* interstitial O in amorphous InGaZnO4 (cooled at 270 K/ps), at a site where it rests at charge 0 as a peroxide ion, with O bonded to Ga at 2.05 Å, and O bonded to Zn at 1.98 Å, In at 2.28 Å, In at 2.29 Å: HISS (remark: a learned potential made the glass; not checked against measurements, and a related check on crystals missed; a single hole may be bound too weakly; one site in one model; includes a lasting rearrangement of the glass; a lower form of another sort isn't counted) correlation energy U including structural relaxation -0.69 eV